Calculated properties

tin oxide SnO (space group Pbca) by DFT (PBE) → magnetization M 0.0 μ_B/atom
cesium rubidium cadmium iodide CsRbCd2I6 (space group P6_3/mmc) by r2SCAN+rVV10 → calculated energy gap 1.5 eV